{"formula": "AgRhGeS₄", "sg": "Imma", "case": "As atom occupying a S lattice site (next to 1 Ag, 1 Ge and 2 Rh), 1 out of 16", "xc": "MS0", "remark": "doubtful: the moment doesn't fit the electron count, so bands are partly filled on this k-mesh", "net spin moment of the cell [μB]": 0.555, "largest spin moment on one atom [μB]": 0.088}
{"formula": "MgO (magnesium monoxide)", "case": "Au atom occupying a Mg lattice site, 1 out of 16", "xc": "PBEsol", "net spin moment of the cell [μB]": 0.999, "largest spin moment on one atom [μB]": 0.491}
{"formula": "Na₄RuH₆", "sg": "R3̄c", "case": "Mn atom occupying a Ru lattice site, 1 out of 4", "xc": "LDA", "net spin moment of the cell [μB]": 1, "largest spin moment on one atom [μB]": 1.020}
{"formula": "Ca₂GdO₃", "sg": "C2/m", "case": "Y atom occupying a Gd lattice site, 1 out of 4", "xc": "HSE06", "net spin moment of the cell [μB]": 7.628, "largest spin moment on one atom [μB]": 7.074}
{"formula": "Ni₈N", "sg": "Fm3̄m", "case": "Fe atom occupying a Ni lattice site (13-fold site), 1 out of 32", "xc": "HISS", "remark": "doubtful: the cells may be in different spin or electronic states, so their differences needn't come from the stated change", "net spin moment of the cell [μB]": 23.46, "largest spin moment on one atom [μB]": 3.050}
{"formula": "Sc₄In₃N₇", "sg": "Imm2", "case": "C atom occupying a N lattice site (site 3 of 7), 1 out of 14", "xc": "r²SCAN+D3(BJ)", "remark": "doubtful: the moment doesn't fit the electron count, so bands are partly filled on this k-mesh", "net spin moment of the cell [μB]": 0.750, "largest spin moment on one atom [μB]": 0.291}
{"formula": "AgC₄NH₃I", "sg": "P1̄", "case": "Ga atom occupying a C lattice site (site 3 of 4), 1 out of 16", "xc": "r²SCAN+D3(BJ)", "net spin moment of the cell [μB]": 1, "largest spin moment on one atom [μB]": 0.223}
{"formula": "VB₂F₈", "sg": "C2/m", "case": "neutral interstitial F, calculated in a cell of 33 atoms", "xc": "r²SCAN+rVV10", "net spin moment of the cell [μB]": 8, "largest spin moment on one atom [μB]": 2.449}
{"formula": "CuBC₄N₄ (copper(I) tetracyanoborate)", "sg": "P4̄3m", "case": "Cd atom occupying a Cu lattice site, 1 out of 4", "xc": "AM05", "net spin moment of the cell [μB]": 0.999, "largest spin moment on one atom [μB]": 0.040}
{"formula": "Ba₂CdPoO₆", "sg": "Fm3̄m", "case": "P atom occupying a Po lattice site, 1 out of 4", "xc": "LDA", "remark": "doubtful: the moment doesn't fit the electron count, so bands are partly filled on this k-mesh", "net spin moment of the cell [μB]": 1.185, "largest spin moment on one atom [μB]": 0.192}
{"formula": "Zr₃S₂Se₄", "sg": "P3m1", "case": "P atom occupying a S lattice site (site 2 of 2), with 12.5% phosphorus", "xc": "HSE06+D3(BJ)", "remark": "doubtful", "net spin moment of the cell [μB]": 0.000, "largest spin moment on one atom [μB]": 0.000}
{"formula": "Li2O", "sg": "Pnma", "case": "P substituting for O, 6.25% P", "xc": "r²SCAN+D3(BJ)", "net spin moment of the cell [μB]": 1, "largest spin moment on one atom [μB]": 0.329}
{"formula": "MgZn₅S₃Se₃", "sg": "Cm", "case": "P atom occupying a S lattice site (next to 2 Mg and 2 Zn), with 11.1% phosphorus", "xc": "PBEsol+SOC", "remark": "doubtful: the moment doesn't fit the electron count, so bands are partly filled on this k-mesh", "net spin moment of the cell [μB]": 0.662, "largest spin moment on one atom [μB]": 0.145, "largest orbital moment on one atom, in size [μB]": 0.003}
{"formula": "NaScP₂S₆", "sg": "Fdd2", "case": "Zr atom occupying a Sc lattice site, 1 out of 4", "xc": "LDA", "net spin moment of the cell [μB]": 1, "largest spin moment on one atom [μB]": 0.547}
{"formula": "CaTl2O4", "sg": "Cmcm", "case": "neutral Tl vacancy, 42-atom cell", "xc": "rVV10", "remark": "doubtful", "net spin moment of the cell [μB]": 0.335, "largest spin moment on one atom [μB]": 0.046}
{"formula": "GaAl₅N₆", "sg": "P3m1", "case": "C atom occupying a N lattice site (site 5 of 6), with 16.7% carbon", "xc": "WC", "remark": "doubtful", "net spin moment of the cell [μB]": 0.208, "largest spin moment on one atom [μB]": 0.105}
{"formula": "Ca₂BiTaO₆", "sg": "R3̄", "case": "Sn atom occupying a Bi lattice site, 1 out of 4", "xc": "PBEsol", "remark": "doubtful", "net spin moment of the cell [μB]": 0.407, "largest spin moment on one atom [μB]": 0.091}
{"formula": "W₃S₄Te₂", "sg": "Cm", "case": "Bi atom occupying a Te lattice site (site 1 of 2), 1 out of 6", "xc": "TASK", "net spin moment of the cell [μB]": 0.989, "largest spin moment on one atom [μB]": 0.262}
{"formula": "Tl₃OAt", "sg": "P6₃/mmc", "case": "neutral interstitial At, calculated in a cell of 30 atoms", "xc": "r²SCAN+D3(BJ)-ATM", "net spin moment of the cell [μB]": 1, "largest spin moment on one atom [μB]": 0.306}
{"formula": "CaF₂ (calcium difluoride)", "sg": "Fm3̄m", "case": "Pd atom occupying a Ca lattice site, 1 out of 8", "xc": "PBEsol", "net spin moment of the cell [μB]": 2, "largest spin moment on one atom [μB]": 1.444}
{"formula": "SrBe2PAs", "sg": "I4mm", "case": "neutral Be vacancy, 25-atom cell", "xc": "mTASK", "remark": "doubtful: the moment doesn't fit the electron count, so bands are partly filled on this k-mesh", "net spin moment of the cell [μB]": 0.732, "largest spin moment on one atom [μB]": 0.082}
{"formula": "ordered PbS₀.₄Se₀.₆", "sg": "C2/m", "case": "In atom occupying a Pb lattice site (next to 6 Se), 1 out of 15", "xc": "optB88-vdW", "remark": "doubtful", "net spin moment of the cell [μB]": 0.001, "largest spin moment on one atom [μB]": 0.000}
{"formula": "ordered Ga₀.₁₂₅Al₀.₈₇₅P", "sg": "P4̄2m", "case": "neutral P vacancy defect (next to 3 Al and 1 Ga), calculated in a cell of 64 atoms", "xc": "r2SCAN", "net spin moment of the cell [μB]": 1, "largest spin moment on one atom [μB]": 0.195}
{"formula": "HNiOCl", "sg": "Cm", "case": "Au atom occupying a Ni lattice site, 1 out of 9", "xc": "PBEsol", "remark": "doubtful", "net spin moment of the cell [μB]": 17}
{"formula": "ordered Sr₀.₇₅Ca₀.₂₅FeO₃", "sg": "Amm2", "case": "neutral Sr vacancy defect (site 3 of 3), calculated in a cell of 40 atoms", "xc": "v2-sregTM", "remark": "doubtful", "net spin moment of the cell [μB]": 28.46}
{"formula": "BaCoO₃ (barium cobaltate)", "sg": "R3̄m", "case": "Mn atom occupying a Co lattice site (site 1 of 2), 1 out of 6", "xc": "HSE03", "net spin moment of the cell [μB]": 8, "largest spin moment on one atom [μB]": 2.695}
{"formula": "wurtzite zinc monoselenide", "case": "Fe atom occupying a Zn lattice site, with 12.5% iron", "xc": "r²SCAN+rVV10", "net spin moment of the cell [μB]": 4, "largest spin moment on one atom [μB]": 3.436}
{"formula": "MgCoCrS₄", "sg": "Imma", "case": "Bi atom occupying a S lattice site (next to 2 Co, 1 Cr and 1 Mg), 1 out of 16", "xc": "r²SCAN+rVV10", "net spin moment of the cell [μB]": 13, "largest spin moment on one atom [μB]": 2.986}
{"formula": "Rb2CrH5", "sg": "P4/mmm", "case": "Cd substituting for Cr, 1 in 4", "xc": "PBEsol+SOC", "remark": "not the ground state", "net spin moment of the cell [μB]": 9.999, "largest spin moment on one atom [μB]": 2.898, "largest orbital moment on one atom, in size [μB]": 0.018}
{"formula": "Hf3Sn2S2Se8", "sg": "P-3m1", "case": "neutral Se vacancy (site 4 of 4), 45-atom cell", "xc": "r²SCAN+D3(BJ)-ATM", "remark": "doubtful: the moment doesn't fit the electron count, so bands are partly filled on this k-mesh", "net spin moment of the cell [μB]": 1.556, "largest spin moment on one atom [μB]": 0.238}
{"formula": "Cs₂Au₂SnS₄", "sg": "Fddd", "case": "neutral H interstitial defect, calculated in a cell of 36 atoms", "xc": "PBEsol", "remark": "doubtful: it relaxed to a cell whose proportions differ from the given one's by over 8%", "net spin moment of the cell [μB]": 0.998, "largest spin moment on one atom [μB]": 0.161}
{"formula": "FeGa3", "sg": "P42/mnm", "case": "Mn substituting for Fe, 1 in 8", "xc": "optB88-vdW", "net spin moment of the cell [μB]": 0.999, "largest spin moment on one atom [μB]": 0.784}